First-principles data

formula  space group  system  experiment  theory  result
ordered HfS0.25Se1.75  Cm  +2.4% biaxial strain in the (100) plane  -  PBE0@PBE  computed lowest direct bandgap 1.952 eV
Ni3N  P6322  +2% biaxial strain in the (0001) plane  -  DFT (PBE)  volume 10 Å³ per atom
PtPdSi2  Pmn21  +1% biaxial strain in the (001) plane  -  rSCAN  near-Fermi-level density of states (DOS, window half-width ≈ 0.2 eV) 0.241 states/eV per atom
AlN  Fm-3m  -  AlN (wurtzite, P63mc): band gap = 6.02 eV (298 K)  HSE06 hybrid DFT  computed electronic band gap 6.1 eV